DFT (PBEsol) gives BaSrTe2 in R-3m an atomic volume of 38.9 A^3/atom.
DFT (PBEsol) predicts that CrMoRu6 in P-6m2 has an atomic volume of 13.3 A^3/atom.
SevenNet-l3i5 (machine-learned potential) gives K2RbAg3O6 in P2/m an atomic volume of 17.7 A^3/atom.
MACE-MPA-0 (machine-learned potential) gives La2ZrRuAs2O2 in P-4m2 an atomic volume of 19.1 A^3/atom.
DFT (r2SCAN) predicts that Na5HF4 in C2/m has an atomic volume of 12.2 A^3/atom.
rev-vdW-DF2 predicts that BaCaPb in P4/nmm has an atomic volume of 40.9 A^3/atom.
DFT (PBEsol) predicts that Ba6Au3SbAs2 in Immm has an atomic volume of 31.0 A^3/atom.
DFT (r2SCAN) predicts that Mg3Zn9Al2 in Immm has an atomic volume of 16.4 A^3/atom.